Computed values

| Crystal | System | Method | Remark | Bond dissociation energy (BDE) at 0 K [eV] |
|---|---|---|---|---|
| gas-phase dissociation GaMe2(OSiMe3) → GaMe2 + OSiMe3 | - | ωB97M-V//ωB97X-D3(BJ) | not checked against measurements | 4.83 |
| dissociation of gaseous AuO into Au and O atoms | - | B2GP-PLYP-D3(BJ)//ωB97X-D3(BJ) | not checked against measurements; includes a large, rough spin-orbit shift | 2.05 |
| gas-phase dissociation InH2(NEtMe) → InH(NEtMe) + H | - | CCSD(T)//ωB97X-D3(BJ) | not checked against measurements | 3.05 |
| unimolecular gas-phase decomposition of ZrCl$_{3}$(NC$_{4}$H$_{8}$) to ZrCl$_{3}$ + NC$_{4}$H$_{8}$ | ligand: pyrrolidino | r²SCAN-D4//ωB97X-D3(BJ) | not checked against measurements | 3.64 |
| dissociation of BClI into BCl and I in the gas phase | - | B2GP-PLYP-D3(BJ)//ωB97X-D3(BJ) | not checked against measurements | 1.97 |
| the gas-phase dissociation In(AsH3) → In + AsH3 | - | PBE0-D3(BJ)//ωB97X-D3(BJ) | not checked against measurements | 0.11 |
| the gas-phase dissociation Si(nBu)Cl2 → Si(nBu)Cl + Cl | - | CCSD(T)//ωB97X-D3(BJ) | not checked against measurements | 3.31 |
| dissociation of gaseous GeH into Ge and H atoms | - | ωB97M-V//ωB97X-D3(BJ) | not checked against measurements; an atom's spin-orbit lowering may be too small | 2.81 |
| gas-phase dissociation Ru(CO)4(PMe3) → Ru(CO)3(PMe3) + CO | - | ωB97M-V//ωB97X-D3(BJ) | not checked against measurements | 1.44 |
| dissociation of WOCl$_{2}$ into WCl$_{2}$ and O in the gas phase | - | PBE0-D3(BJ)//ωB97X-D3(BJ) | not checked against measurements; a ground state's spin is unsure | 7.49 |
| gas-phase dissociation Si(NH2)(NMe2)3 → Si(NMe2)3 + NH2 | - | PBE0-D3(BJ)//ωB97X-D3(BJ) | not checked against measurements | 4.53 |
| gas-phase dissociation GaMe2(NH2) → GaMe(NH2) + CH3 | - | B2GP-PLYP-D3(BJ)//ωB97X-D3(BJ) | not checked against measurements | 3.23 |